First-principles data

According to r²SCAN, Bi interface diffusion at the Rh(111) ∥ α-quartz SiO<sub>2</sub>(0001) CSL interface (O-terminated) (13:4 surface unit cells, twist angle 13.9°, in-plane strain in SiO<sub>2</sub> of -1.5% and -1.5%) (remark: this method missed its lab check; an idealized interface; metastable, as the host can rebuild around the defect; the defect probably lies lower away from the interface) has an energy of the Bi interstitial or interstitialcy above the most stable state of Bi there of 1.28 eV.